First-principles data

Compound; Space group; System; Functional; Remark; Result
Al3PtLa2; R-3m; at 2 GPa; WC; -; calculated band gap 0.0 eV
CoW; Pmma; ε_biax = +1.5% in the (001) plane; LDA+SOC; without LO-TO splitting; highest zone-center phonon 272 cm⁻¹
LiRbSe; P4/nmm; -; M08-HX; -; calculated band gap 4.9 eV
Ga2BP3; P3m1; -; TASK; doubtful; electron effective mass 0.23 electron masses